- gaseous GeMe2F2, name: difluorodimethylgermane: ωB97M-V//ωB97X-D3(BJ) (remark: not checked against measurements) first vertical ionization energy 11.30 eV, adiabatic ionization potential 10.53 eV
- amorphous oxide of In and Zn in the atomic ratio 1:5, Zn atom (bonded to 4 O at 1.94 to 2.08 Å), defect-free, quenched sample 1: r²SCAN (remark: such values missed their lab check; a learned potential made the glass) C_Q (e²qQ/h) of ⁶⁷Zn -17.9 MHz, quadrupole asymmetry parameter η 0.61
- CF4/Rh(211) adsorption system: optB88-vdW//rev-vdW-DF2 (remark: the same calculation in rev-vdW-DF2 missed its lab check) chemisorption or physisorption energy (negative if bound) -0.26 eV, formation energy referenced to gas-phase HF, CH4 and H2 2.20 eV
- a rearranged form of bare β-Si3N4(0001), 1.50 nm² cell: HSE06//r2SCAN+rVV10 VBM of the upper half of the slab vs. vacuum -6.97 eV, CBM of the slab's upper half vs. vacuum -2.82 eV
- Co(EtCp)2 adsorbed on α-cristobalite SiO2(101) with 4.9 single silanols per nm², coverage 0.61 per nm², intact: r2SCAN+rVV10 shortest non-bonded adsorbate C to surface H distance 2.21 Å, largest adsorption-induced change in Co-C bond length -0.021 Å, largest C-C bond length change, adsorbed minus free molecule 0.014 Å
- pristine Mo(110), reaction InMe3 → InMe2* + Me* (InMe3 = trimethylindium) at a full inhibitor layer of (dimethylamino)trimethylsilane (bound by SiMe3(NMe2) → SiC5H14N* + ½ H2; 2.0 per nm²), 1.54 nm² cell: rev-vdW-DF2//r2SCAN+rVV10 (remark: not checked against measurements; the inhibitors move aside, over an unknown barrier; the top may be a constrained point on the way into the layer) ETS relative to the separated reactants 0.39 eV
- tetragonal GeSi3 (No. 115), germanium-site calcium, an ordered alloy: DD-RSH-CAM (remark: this charge state isn't settled) minimum Ca–Si interatomic distance in charge state -2 2.81 Å, Δr(Ca) from the lattice site, q = -2 1.02 Å
- O⁻ production by DEA to gas-phase CoOF2 with CoF2 as the neutral fragment: B2GP-PLYP-D3(BJ)//ωB97X-D3(BJ) (remark: not checked against measurements) thermodynamic threshold (T = 0 K) 1.04 eV
- wurtzite AlN with Sc on 16.7% of the cation sites, with the dopants filling adjacent basal planes in turn, stress-free, Al40Sc8N48 cell, single domain: r2SCAN+rVV10 piezoelectric charge coefficient (d33) 7.1 pm/V, piezoelectric charge coefficient (d31) -2.9 pm/V, piezoelectric charge coefficient (d15) -3.9 pm/V, effective d33,f of a film clamped by its substrate, along c 4.88 pm/V
- a shorted capacitor of wurtzite AlN (0001) between Ru(0001) electrodes, 6 cation planes thick, hcp Ru strained to fit the film, abrupt single-domain model, at the interface that the polarization points toward: r2SCAN+rVV10 (remark: not checked against measurements) d_int (last cation plane of the film to first plane of the electrode) 2.50 Å, intralayer buckling of the electrode's 1st layer 0.04 Å, σ_Bader (electrode half next to the interface) -5.52 e/nm², average Bader charge of the film's outermost N atoms -2.38 e, furthest extent of the film's nitrogen beyond its last cation layer towards the electrode -0.63 Å
- elemental silicon-I, substitutional cobalt, with the pure elements as reservoirs: rev-vdW-DF2 with HSE06 band edges (remark: not checked against measurements) defect formation energy at mid-gap 1.69 eV, energetically most favorable charge state, Fermi level halfway between VBM and CBM 0.00 e
- rocksalt zirconium monoarsenide, r2SCAN structure: LAK + Boltzmann transport with a constant mean free path (remark: not checked against measurements; the lattice has imaginary phonons at 295 K in one or more functionals) transverse orbital magnetoresistance ratio averaged over three axes for field times mean free path of 100 T nm 0.41 %, transverse orbital magnetoresistance ratio averaged over three axes for field times mean free path of 1000 T nm 12 %, longitudinal orbital MR (three-axis average, field × mean free path = 100 T nm) 0.13 %, longitudinal orbital MR (three-axis average, field × mean free path = 1000 T nm) 2.8 %
- Pca2_1 HfO2 (001) slab in vacuum (6 cation layers), polar axis c, with 4 H2O taken up on each face per 26 Å² cell, faces named by its polarization as cut: r2SCAN+rVV10 (remark: not checked against measurements; the film left that phase as it relaxed, and what it became depends on the search; some molecules are loosely bound and turn easily; sensitive to the arrangement of H; the k-mesh can miss a band edge) ionisation potential at the positive polar surface 5.10 eV, ionisation energy I of the surface with negative bound charge 5.73 eV, Eea (positively polarised face) 1.04 eV, EA of the negatively polarized surface 1.66 eV, calculated VBM–CBM gap (counting any surface states) 4.07 eV
- ε-cobalt monosilicide, cobalt-site copper: r²SCAN (remark: not checked against measurements) relaxation volume 2.6 Å^3, formation energy sensitivity to equibiaxial tensile strain in the (001) plane, ∂E_form/∂ε -50 meV/%, slope of defect formation energy vs. axial tensile strain, uniaxial stress in the [100] direction -18 meV/%
- amorphous InGaZnO_x (In/Ga/Zn molar ratio 2/1/1), In atom (bonded to 5 O; 2.54 Å from the defect) at interstitial H (charge +1; as a hydroxyl; nearest metals Zn at 2.5 Å, In at 2.5 Å, In at 2.6 Å, Ga at 2.7 Å and In at 3.1 Å): HSE06 on r2SCAN geometries (remark: such values missed their lab check, which had only other elements; a learned potential made the glass) quadrupole coupling constant C_Q of ¹¹⁵In -216 MHz
- [Bi(C6H5N3)(H2O)8]3+ cation in aqueous media, tricapped trigonal prismatic, singlet, ligand bound by 1 ring N, protonated at ring N; ligand, in any protonation state: benzotriazole: ωB97M-V/SMD//B3LYP-D4 with no outer waters Bi-N(ring) bond order (Wiberg) 0.29, smallest Wiberg bond order among the Bi–OH2 bonds 0.17, max. WBI(Bi–OH2) 0.23
- 3-layer WS2 slab with the stacking sequence AbA-CaC-AbA, sites lettered from the bottom, anions in capitals, in an applied vertical field D/ε0, positive upward, atoms held fixed: rev-vdW-DF2 (remark: not checked against measurements) clamped-ion out-of-plane polarizability per unit area over ε_0 (derivative of the potential step with respect to the field) 15.59 Å
- amorphous InGaZnO_x (In/Ga/Zn molar ratio 10/1/1), O atom (bonded to 2 In and 1 Ga; 2.73 Å from the defect) at interstitial H (charge -1; as H on metal; nearest metals In at 2.0 Å, In at 2.0 Å, In at 2.5 Å, In at 3.0 Å and Zn at 3.1 Å): r²SCAN (remark: not checked against measurements; a learned potential made the glass; usually not the lowest form at this charge; without the cell's charged background, about 0.2 eV higher per unit of positive charge; with the core hole its sign may differ) ΔEB(O 1s, initial state) with respect to the pristine-film O average -0.06 eV, initial-state contribution to the O 1s binding energy shift, referenced to the same atom with no defect present -0.11 eV
- single gas-phase pair of neutral Ag and I atoms, lowest electronic state found, relative to the separate atoms: scalar-relativistic ωB97M-V (remark: not checked against measurements) interaction energy ΔE_int at 0.8 Å 700.6 eV, interaction energy ΔE_int at 0.9 Å 447.7 eV, interaction energy ΔE_int at 1 Å 284.1 eV, interaction energy ΔE_int at 1.1 Å 179.6 eV, interaction energy ΔE_int at 1.2 Å 113.9 eV, interaction energy ΔE_int at 1.3 Å 72.68 eV
- surface reaction CHCHCHCHC(ads) + O(ads) → CCHCHCHC(ads) + OH(ads) on Ir(211): rev-vdW-DF2 (remark: this method missed its lab check; the barrier may be far too high, as the path may not begin at the reactant's lowest pose) Ea relative to separately adsorbed reactants 1.38 eV
- single gas-phase pair of neutral Be and In atoms, lowest electronic state found, relative to the separate atoms: scalar-relativistic ωB97M-V (remark: not checked against measurements) interaction energy ΔE_int at 0.4 Å 794.3 eV, interaction energy ΔE_int at 0.45 Å 584.0 eV, interaction energy ΔE_int at 0.5 Å 442.5 eV, interaction energy ΔE_int at 0.6 Å 267.3 eV, interaction energy ΔE_int at 0.7 Å 161.5 eV, interaction energy ΔE_int at 0.8 Å 99.01 eV
- Hacac adsorbed on Si-terminated IrSi(011) (axes b < a < c), Hacac: acetylacetone (enol): optB88-vdW//rev-vdW-DF2 (remark: the same calculation in rev-vdW-DF2 missed its lab check on binding energies) ΔG of adsorption at 200 °C and a pressure of 10 Pa, harmonic adsorbate model -0.20 eV, ΔG of adsorption at 300 °C and a pressure of 10 Pa, harmonic adsorbate model 0.10 eV, ΔG of adsorption at 400 °C and a pressure of 10 Pa, harmonic adsorbate model 0.41 eV
- gaseous BF3(OH2), name: aquatrifluoroboron: ωB97X-D3(BJ) θ_max(F–B–O) 102 °
- polar orthorhombic ZrO2 (space group 29) with cation-site Sc at 6.25% and compensating O vacancies on 1.56% of the O sublattice, (001) film at +3% biaxial strain, one quasi-random Zr30Sc2O63 cell: r2SCAN+rVV10 effective coordination number of scandium 5.7, average bond distance of Sc to its bonded neighbors 2.142 Å, effective coordination number of zirconium 6.4, average bond distance of Zr to its bonded neighbors 2.154 Å, effective coordination number of oxygen 3.2, average bond distance of O to its bonded neighbors 2.154 Å
- gas-phase dissociation Zr(vinyl)4⁻ → Zr(vinyl)3 + C2H3⁻: ωB97M-V//ωB97X-D3(BJ) (remark: not checked against measurements) ΔE_diss(0 K) 3.06 eV
- aluminum substituting for zinc at the 180-degree domain wall on (10-10) in wurtzite ZnO, the zigzag inversion boundary IDB*, charge +1, one defect per 101 Å² of wall, wall moving held flat: r2SCAN+rVV10 (remark: not checked against measurements; uncorrected for its images' field, which can attract the wall) migration barrier for the domain-wall step through the defect, easier direction 1.463 eV, energy barrier for the DW to step through the point defect, hard direction of motion 1.620 eV, largest overall uphill energy for the domain wall to get past the defect, easier of the two directions 1.620 eV, overall energy barrier for the domain wall to pass the defect, harder direction 1.622 eV
- noncentrosymmetric orthorhombic Pca2₁ polymorph of Hf0.5Zr0.5O2, (101) film at -2% biaxial strain, one quasi-random Hf16Zr16O64 cell: r2SCAN+rVV10 (remark: not checked against measurements) mean strain-clamped static permittivity, electronic plus ionic 21.8, through-thickness static dielectric constant at fixed strain 22.6, ε∞ (mean) 4.91, long-axis (a) static dielectric constant, strain-clamped 19.5, static dielectric tensor component ε22 at constant strain 22.3, ε33^S (static, polar axis c) 23.6
- amorphous InGaZnO_x (In/Ga/Zn molar ratio 4/1/1), O atom (bonded to 2 In and 1 Ga at 1.85 to 2.05 Å), defect-free, quenched sample 2: HSE06 on r2SCAN geometries (remark: such values missed their lab check; a learned potential made the glass) NQCC C_Q for ¹⁷O 4.74 MHz
- SiF adsorbed on Si-terminated CoSi2(111): rev-vdW-DF2 (remark: this method missed its lab check) formation energy referenced to gas-phase HF, SiH4 and H2 -1.73 eV
- amorphous InGaZnO_x (In/Ga/Zn molar ratio 1/3/6), O atom (bonded to 1 Ga and 3 Zn; 3.00 Å from the defect) at interstitial H (charge -1; as H on metal; nearest metals Ga at 1.6 Å, Zn at 1.9 Å, Zn at 2.6 Å, Ga at 2.7 Å and Ga at 3.1 Å): HSE06 on r2SCAN geometries (remark: such values missed their lab check; a learned potential made the glass; usually not the lowest form at this charge) NQCC C_Q for ¹⁷O 2.63 MHz
- H segregated to the coincidence interface between Mo(110) and Si-terminated 3C-SiC(111), one solute atom per 0.84 nm², matched at 6:5 surface cells, rotated by 19.5°, SiC strained by 2.3% and 0.2%: r²SCAN (remark: this method missed its lab check; an idealized interface, with no sites tried inside the SiC; includes a transfer of charge that parted faces wouldn't have) Rice-Wang strengthening energy per solute atom (positive = strengthening, negative = embrittling), solute remaining on the SiC surface -1.39 eV, solute-induced change in the work of separation per unit area, with the solute left on the SiC fracture surface -0.26 J/m²
- (001) facet of CuCl2, top Cu atom (originally bonded to 4 Cl) carrying 1 CH3 (the surface has 1 Cl fewer), 1.67 nm² cell: r2SCAN+rVV10 (remark: a lower magnetic state may exist; a state may be metastable; an electron also moves, which the equation doesn't show; its electronic state is in doubt) atomic charge of Cu from Bader analysis 0.90 e, total ligand charge from Bader analysis 0.04 e, outward movement of the Cu atom 0.25 Å, minimum Cu-surface bond length 2.19 Å, remaining surface coordination of the Cu atom, ligands excluded 3